Within DD-RSH-CAM, Co on Si's site in ZrSiO4 (I41/amd) (remark: this charge state isn't settled) is found to have a nearest-neighbor Co-O distance (charge state +3) of 1.76 Å, an off-centre displacement of the Co atom at charge +3 of 1.71 Å, a nearest-neighbor Co-O distance (charge state 0) of 1.73 Å, an off-centre displacement of the Co atom at charge 0 of 0.00 Å, a nearest-neighbor Co-O distance (charge state -1) of 1.80 Å and an off-centre displacement of the Co atom at charge -1 of 0.00 Å.